Computed values

At the DFT (r2SCAN) level, the (110) surface of CoPtNi3Al3 [#99] (8.0 Å film) shows a mean nearest-neighbour (NN) spacing of 2.404 Å, a z_max − z_min of the slab's atomic positions of 6.341 Å and a shortest interatomic distance of 2.311 Å.
At the DFT (r2SCAN) level, the (110) surface of MnNiSn [F-43m] (6.1 Å film) shows a mean nearest-neighbour (NN) spacing of 2.498 Å, a z_max − z_min of the slab's atomic positions of 4.207 Å and a shortest interatomic distance of 2.454 Å.